formula & symmetry & case & functional & result \\
\hline
Tl$_2$CdSnTe$_4$ (thallium cadmium tin telluride) & No. 121 & +1.5% uniaxial strain along [110], other dimensions held & DFT (PBE) & mean nearest-neighbour (NN) spacing 3.037 Å; distance from thallium to the closest atom in its first coordination shell 3.655 Å; maximum first-shell bond length around thallium 3.762 Å \\
Hf2Pt2S7Se & Cm & on the lattice of Hf2Sn2S7Se & r2SCAN meta-GGA & electron band mass 0.49 m0 \\